Calculations on γ-InSe (R3m) with HSEsol yield a computed lowest direct bandgap of 1.19 eV. When it is measured, the smallest direct gap is 1.35 eV (rhombohedral).

Calculations on beta-FeSi2 with LAK yield a computed lowest direct bandgap of 1.30 eV. Measurements on FeSi2 (Cmce) find a smallest direct gap of 0.87 eV (β, single crystal, 300 K, p-type, from fit to temperature dependence, optical absorption).

With GGA-PBEsol, we obtain for Cu3PS4 (Pmn21, No. 31) a computed lowest direct bandgap of 1.06 eV.

With HSE06 hybrid DFT, we obtain for zircon-type LuO4V (I41/amd, No. 141) (on the r2SCAN structure) a computed lowest direct bandgap of 4.48 eV. As measured, it has a band gap of 3.8 eV (single crystal).